Simulation summary

With DFT-PBEsol, we obtain for As$_\text{In}^{0}$ in trigonal InGa$_{2}$AsSb$_{2}$ (P3m1, trigonal) (24 atoms/cell) a D(E) averaged from about 0.4 eV below to about 0.4 eV above E$_{F}$ of 0.166 states/eV per atom.

With optB86b-vdW, we obtain for Hf substituting for Nb (site 1 of 2) in Ta2Nb2AsP3 (C2) (12.5% Hf) a D(E) averaged from about 0.4 eV below to about 0.4 eV above E$_{F}$ of 0.257 states/eV per atom.